Computed values

Task: estimate the PBEsol on HSE06 geometries result for a Zr-on-Hf substitution neighboring a Ta-on-Hf substitution in o-HfO2 in Pca21 (charge -1, spin 1, about C1 symmetry, nucleus: Hf with 7 O at 2.05 to 2.23 Å, 3.42 Å from the atom with the most spin) (remark: hardly checked against measurements for such a metal; the electron may be partly the host's own; the isotropic part lacks core polarization).
Answer: isotropic component of the ¹⁷⁷Hf hyperfine tensor 10.7 MHz and dipolar ¹⁷⁷Hf hyperfine coupling constant T (A∥ = a_iso + 2T) 0.26 MHz